compound, functional, nearest-neighbour C_ads–Rh_surf distance [Å], longest C-C bond length in the adsorbate [Å]
cyclo[CH2CH2CH2CH2CH2CH] adsorbed on Rh(100), rev-vdW-DF2, 2.10, 1.53